LiBaLaIrO₆ in F4̄3m | r²SCAN | average volume per atom 12.4 A^3/atom
PdRuMoO₆ in P1̄ | r²SCAN | formation energy per atom -1.38 eV atom⁻¹
BeSnP2 in I-42d | the RPA on the bulk modulus (on r2SCAN's orbitals) | RPA bulk modulus 84 GPa
MnGa2Si3 in C2/m | r²SCAN | net magnetization 0.00 Bohr magnetons per atom
Sr₃BiO₅ in Cc | r²SCAN | theoretical minimum direct band gap 2.46 eV
Fe₃In₅O₁₂ in P6̄m2 | HSE | theoretical electronic band gap 2.27 eV
LiGdHfO₄ in Pbcm | r²SCAN | largest site-resolved magnetic moment 6.82 Bohr magnetons | saturation magnetization 0.00 T | magnetic energy difference ΔE = E_other − EFM (lowest-energy other order) -2 meV per magnetic atom
SrNb₂O₅ in P2/m | r2SCAN+rVV10 | average volume per atom 13.1 A^3/atom
Co₃Si₄O₁₀F₂ in P1̄ | HSE06+D3 (remark: near a switch in D3) | bulk modulus calculated with the HSE06 hybrid functional 85 GPa | elastic shear modulus μ at the HSE06 level 30 GPa | elastic modulus E at the HSE06 level 80 GPa
BaMnTaN₃ in Pnma | r²SCAN | average volume per atom 14.8 A^3/atom
MnAlB₃O₇ in C2/m | r2SCAN+U (remark: the magnetic order is undecided) | net magnetization 0.00 Bohr magnetons per atom
GeIr₂O₆ in C2, without spin polarization | r²SCAN | formation energy per atom -0.99 eV atom⁻¹
Co₂Ni₆Cu₂H₅ in P3̄m1 | GGA-PBEsol | formation energy per atom -0.05 eV atom⁻¹
Zn₃ZrS₅ in C2/m | r2SCAN+rVV10 | net magnetization 0.00 Bohr magnetons per atom
doubly ordered perovskite NaLaMgWO₆ in P2₁ | r²SCAN | bulk modulus K 136 GPa
LiAl(CO₃)₂ in R3̄ | HSE | theoretical minimum direct band gap 7.37 eV